DFT results

bare NiSi (010) substrate (Pnma axes, b < a, c), Cl atom (bonded to Sn) of intact adsorbed SnCl4, adsorption density 0.89 nm⁻² by PBEsol ΔSCF on r2SCAN+rVV10 geometries (remark: not checked against measurements; the thin slab distorts; the surface is metastable, as it has a lower form; partly dissociated, with a bond stretched by over 18%; at best metastable, as a reacted form is lower; a charge-transfer final state, so the main line may lie higher) => ΔE<sub>B</sub>(Cl 2p3/2) relative to Sn-bonded Cl in SnCl<sub>4</sub> gas with the surface's pre-adsorption work function added -3.17 eV
substitutional W at the Si site 3.0 Å below the Co/Si-terminated CoSi(100) surface by BEEF-vdW on rescaled rev-vdW-DF2 geometries (remark: the same calculation in rev-vdW-DF2 missed its lab check on pure metals) => segregation energy ΔE<sub>seg</sub> referenced to a like site 4.4 Å beneath the surface (negative values favour this site) -0.05 eV
IrSi [Pnma], N migration by the interstitial mechanism, in the fastest direction, along [010], under 1 bar of N2, as if the solution stayed dilute and no compound formed by RPBE + harmonic transition-state theory on rescaled r2SCAN geometries and vibrations (remark: not checked against measurements; reaching this path from the most stable site may cost more) => log₁₀ of the permeability Φ (atoms m⁻¹ s⁻¹) at 100 °C -26.2, log₁₀ of the permeability Φ (atoms m⁻¹ s⁻¹) at 400 °C -6.7, log₁₀ of the permeability Φ (atoms m⁻¹ s⁻¹) at 800 °C 2.4
β-Si3N4(0001) with 6.0 NH2 and 6.0 NH per nm², band of the twist of NH2 bonded to Hf and Si (one mode per cell) at the reacting site after the step N-H* + Hf(NEtMe)4 → N-Hf(NEtMe)3* + HNEtMe, 1.5 nm² cell by r2SCAN+rVV10 (remark: such values missed their lab check in r2SCAN+rVV10; the product may have lower forms) => harmonic frequency ω 944 cm⁻¹
methylated amorphous SiO<sub>2</sub> with 2.8 Si-CH<sub>3</sub>/nm² and 1.4 OH/nm² (model of SiOCH), reaction O-H* + AlEt3 → O-AlEt2* + C2H6 (AlEt3 = triethylaluminium), 1.45 nm² periodic slab model by ωB97M-V//r2SCAN+rVV10 with a CCSD(T) cluster correction (remark: not checked against measurements; one patch of a glass that a learned potential made; the slab may have a lower form) => ΔE<sub>rxn</sub> (separated reactants → adsorbed products) -2.67 eV, ΔE<sub>r</sub> for non-interacting reactants going to non-interacting products -2.21 eV, desorption energy of the gaseous by-product 0.46 eV
clean Pt(111), reaction HfCl4 → HfCl3* + Cl* at a full inhibitor layer of trimethoxy(propyl)silane (bound by Si(nPr)(OMe)3 → SiC6H15O3* + ½ H2; 1.8 per nm²), supercell area 1.67 nm², p<sub>gas</sub> = 10 Pa by transition-state theory on optB88-vdW//r2SCAN+rVV10 (remark: not checked against measurements; from a constrained structure, not a true saddle; the product can fall back, so it assumes a further step that takes 1 s; the top may be a constrained point on the way into the layer; with estimated vibrations) => log10(r<sub>net</sub> / s⁻¹) per site at 150 °C, competing reactions neglected -4.3, log10(r<sub>net</sub> / s⁻¹) per site at 250 °C, competing reactions neglected -3.7, log10(r<sub>net</sub> / s⁻¹) per site at 350 °C, competing reactions neglected -4.8
Br adatom overlayer on Mo(111), periodic surface cell of 1.2 square nanometres by rev-vdW-DF2 (remark: lies above a mixture of thinner and denser layers in rev-vdW-DF2) => adlayer formation energy per adsorbate at 2.5/nm², with gas-phase Br<sub>2</sub> as the reference state -2.89 eV
m-HfO<sub>2</sub>, Au interstitial defect, net magnetization 0 μB (q = +1), 1 μB (q = 0) by r²SCAN (remark: one charge is never the lowest (negative U); the host also self-traps holes; such barriers missed their lab check, and real ones can be far lower) => classical barrier for hole capture at charge state 0 (configuration-coordinate diagram) 1.26 eV, non-radiative hole-capture barrier by Marcus theory, starting from charge state 0 0.97 eV
fluorinated monoclinic ZrO2(-111), with 18.0 F per nm², etch step HBr(g) → Br (on 1 Zr) + H (on 1 O) (HBr splitting its H-Br bond, starting over Zr and O), lateral cell size: 1.33 nm² by RPBE//r2SCAN+rVV10 (remark: not checked against measurements; the surface is metastable, as it has a lower form) => E<sub>ads</sub> = E(surface + reactant) − E(surface) − E(reactant) 0.26 eV
a-InGaZnO<sub>4</sub>:F_i, site of a three-coordinate fluoride anion at charge -1, F bound to two In atoms at 2.12 and 2.28 Å and one Zn at 2.23 Å, Fermi energy at the conduction band edge, with respect to ½F<sub>2</sub> by HSE06 (relaxed in HSE06) (remark: a learned potential made the glass; not checked against measurements; one site in one model; includes a lasting rearrangement of the glass) => E^f (q = -1) -3.28 eV
ScF<sub>3</sub>(100), fivefold site, reaction Sc* + 3 F* + 2 Sn(acac)2(g) → Sc vacancy + ScF(acac)2(g) + 2 SnF(acac)(g) at a top Sc atom (originally bonded to 5 F), in-plane supercell area: 1.62 nm2 by ωB97M-V//r2SCAN+rVV10 (remark: r2SCAN+rVV10 missed its lab check on which materials etch; the vacancy's form may be peculiar to r2SCAN+rVV10) => overall energy of reaction per atom etched 3.83 eV
the reaction Ru(EtCp)2* → Ru(EtCp)* + (EtCp)* on Ru(0001) precovered with 5.0 H per nm², 1.59 nm² cell by harmonic transition-state theory on RPBE//rev-vdW-DF2 (remark: the search may have missed a lower arrangement of the layer; a lower path, on which other bonds change too, may exist; the path may rise further; only an estimate, as no saddle converged; may be too fast, as any rise to the separated fragments isn't counted; the reactant is unbound in this method, so this means little) => log10 of the forward rate constant in s⁻¹ at 200 °C -7.3, log10 of the forward rate constant in s⁻¹ at 300 °C -3.6, log10 of the forward rate constant in s⁻¹ at 400 °C -1.1
Pd-Al compound Pd<sub>2</sub>Al<sub>3</sub> [P-3m1], Pd-on-Al antisite defect, mult. 2, site sym. 3m. by PBEsol + dilute-defect thermodynamics with r2SCAN vibrations (remark: not checked against measurements) => lg c<sub>d</sub> at thermal equilibrium, 400 °C, stoichiometric material, c<sub>d</sub> per lattice site -16.1, log10 of the equilibrium defect concentration per lattice site at 400 °C with 0.2 at.% excess Al -17.1, log10 of the equilibrium defect concentration per lattice site at 400 °C with 0.2 at.% excess Pd -15.2
EtI adsorbed on Co(0001), with a full layer of H in fcc hollows, non-dissociative adsorption, θ = 1.19 nm⁻² by r2SCAN+rVV10 => shortest nonbonded I···Co distance between adsorbate I and surface Co 3.99 angstrom, largest change in I-C bond length on adsorption 0.003 angstrom, largest change in C-H bond length on adsorption 0.003 angstrom, largest change in C-C bond length on adsorption -0.001 angstrom
gaseous Ti(NEt2), name: (diethylamido)titanium by ωB97M-V//ωB97X-D3(BJ) (remark: a ground state's spin is unsure; not a one-electron transition, so may not be a spectrum's first strong band) => change in cation energy upon geometry optimization from the neutral structure (cation rearranges) -0.19 eV
atomic Cl adsorbed on a free monolayer of MoS2, with one top S in 16 missing, 0.72/nm² coverage by rev-vdW-DF2//r2SCAN+rVV10 (remark: not checked against measurements) => electronic adsorption energy ΔE<sub>ads</sub>, exothermic negative -3.14 eV, adsorption energy referenced to half a gas-phase Cl<sub>2</sub> molecule -1.73 eV
Ir growth on Ir(111) by thermal ALD with alternating Ir(CH2CHCHCH2)Cp and HCHO pulses, doses: 10 Pa for 2 s then 100 Pa for 10 s, with 5 s purges by a mean-field microkinetic model on optB88-vdW//rev-vdW-DF2 (worse than guessing on published processes) (remark: this model missed its lab check; the model has no sink for the precursor's carbon, so any that stays limits growth; no growth of Ir, with solid C favoured; that may be false, as this functional puts deposition too far uphill) => net Ir growth per cycle at 100 °C 0.00 atoms/nm², net Ir growth per cycle at 200 °C 0.00 atoms/nm², net Ir growth per cycle at 300 °C 0.00 atoms/nm², net Ir growth per cycle at 400 °C 0.028 atoms/nm²
free-standing (-101) slab of monoclinic (P21/c) Hf<sub>0.5</sub>Zr<sub>0.5</sub>O<sub>2</sub> with 8 cation layers, layered Hf/Zr ordering, 5 adsorbed H<sub>2</sub>O per face, 35 Å² surface cell by r2SCAN+rVV10 (remark: not checked against measurements) => mean cation–O bond length for 3-coordinate O at the surface 2.12 angstrom, average Bader charge of surface O_3c -1.31 e, ⟨M–OH⟩ bond length for surface OH on 1 metal center 2.13 angstrom, average Bader charge per surface OH with 1 cation neighbor -0.69 e, avg. M–OH bond length (surface OH, bound to 2 cations) 2.20 angstrom, average Bader charge per surface OH group with 2 cation neighbors -0.71 e
wurtzite ZnO with Be on 25% of the cation sites, (0001) film at 0% biaxial strain, one quasi-random Zn36Be12O48 cell by r2SCAN+rVV10 => CN_eff(Zn) 4.0, average bond length of Zn 1.958 angstrom, CN_eff(Be) 3.9, average bond length of Be 1.686 angstrom, CN_eff(O) 3.4, average bond length of O 1.843 angstrom
one Mn atom on unsupported monolayer h-BN with a four-atom pore (one N and its three neighbours missing) by RPBE on r2SCAN+rVV10 geometries (remark: the same calculation in r2SCAN+rVV10 missed its lab check) => E<sub>ads</sub> at the most favorable site, referenced to the isolated atom, positive for binding 6.15 eV, lowest-energy-site energy with respect to an adatom on the pristine monolayer -6.22 eV
HfCp2Me2 adsorbed on amorphous Al2O3 with 7.2 OH per nm², non-dissociative adsorption, θ = 0.90 nm⁻² by ωB97M-V//r2SCAN+rVV10 (remark: not checked against measurements; one small patch, and a learned potential made the glass; the surface is metastable, as it has a lower form) => electronic adsorption energy ΔE<sub>ads</sub>, exothermic negative -1.12 eV
gas-phase dissociative ionization e⁻ + GeCl2(py) → GeCl(py)⁺ + Cl + 2 e⁻, py: pyridine by ωB97M-V//ωB97X-D3(BJ) (remark: not checked against measurements) => thermodynamic threshold (T = 0 K) 9.86 eV
a shorted capacitor of wurtzite Al0.67Sc0.33N (0001) between Pt(111) electrodes, 8 cation planes thick, ordered alloy with zigzag chains of the rarer cation, fcc Pt strained to fit the film, abrupt single-domain model, with 1/3 N added for each outermost cation at its top interface by TASK on r2SCAN+rVV10 geometries (remark: not checked against measurements; such voltages were far off in lab checks, mostly with the wrong sign) => built-in potential at zero displacement field (top minus bottom electron barrier) 0.25 V
bare Cu(111), reaction [C2H5S]* + HfCp(NMe2)3 → NMe2* + [C2H5S]Hf(C5H5)(NMe2)2 (HfCp(NMe2)3 = (cyclopentadienyl)tris(dimethylamido)hafnium) at a full inhibitor layer of ethanethiol (bound by EtSH → C2H5S* + ½ H2; 6.1 per nm²), less one molecule per cell,, 1.48 nm² cell by optB88-vdW//r2SCAN+rVV10 (remark: not checked against measurements; the separated products may be too high) => ΔE<sub>r</sub> for non-interacting reactants going to non-interacting products 1.16 eV
atomic P adsorbed on Rh(111) by rev-vdW-DF2 => net QTAIM charge on the adsorbate 0.16 e, Δφ on adsorption at 1.01 nm² per adsorbate -0.02 eV, highest-frequency harmonic mode of the adsorbate 354 cm⁻¹
the reaction Ni(tmeda)Cl2* + AlH2* → Ni(tmeda)Cl* + AlH2Cl* on Al/Ni-terminated NiAl(110), tmeda: tetramethylethylenediamine by harmonic transition-state theory on r2SCAN+rVV10//rev-vdW-DF2 (remark: the same calculation in rev-vdW-DF2 missed its lab check on barriers; the saddle is only one stage's, and another may be higher; DFT didn't follow the whole path) => log10(k<sub>f</sub>/s⁻¹) at 200 °C, per site at unit coverages 9.1, log10(k<sub>f</sub>/s⁻¹) at 300 °C, per site at unit coverages 9.7, log10(k<sub>f</sub>/s⁻¹) at 400 °C, per site at unit coverages 10.1, log10 of the reverse reaction rate per site in s⁻¹ at unit coverages and 300 °C 0.4
diffusion of the Mo vacancy along the (211) twin boundary in C11b MoSi2 by r²SCAN (remark: not checked against measurements) => defect segregation energy with respect to bulk MoSi<sub>2</sub> (negative = bound) -0.70 eV
H interstitial in an amorphous In-Zn mixed oxide (In:Zn = 2:1 by moles of metal), mean over sites, E<sub>F</sub> = E<sub>c</sub>, versus ½H<sub>2</sub> by HISS (remark: a learned potential made the glass; not checked against measurements; some of its traps are shallow in r2SCAN, and may ionise in a larger cell) => E^f (q = -1) 0.55 eV, formation energy E<sub>f</sub> of the -1 charge state (-1 state restricted to the hydride) 1.01 eV
reaction Al(PH<sub>3</sub>)(g) + e⁻ → Al(g) + PH<sub>3</sub>⁺(g) + 2e⁻ by CCSD(T)//ωB97X-D3(BJ) (remark: not checked against measurements) => thermodynamic threshold (T = 0 K) 10.07 eV
β-SiC, Ti interstitial defect by HSE06 (remark: a lower state may be missing; less sure for a partly filled d or f shell; this method missed its lab check) => E(+1/0) - E<sub>VBM</sub> 2.11 eV, E<sub>CBM</sub> - E(+1/0) 0.12 eV
the gas-phase dissociative electron attachment e⁻ + SiClI → SiCl + I⁻ by PBE0-D3(BJ)//ωB97X-D3(BJ) (remark: not checked against measurements) => thermodynamic threshold (T = 0 K) 0.01 eV
gaseous SFBr, name: bromofluorosulfur by r2SCAN-D4//ωB97X-D3(BJ) (remark: not checked against measurements) => IP_vert 9.34 eV, vertical EA 0.41 eV, adiabatic electron affinity (EA_a) 2.12 eV, vertical detachment energy of the anion 3.27 eV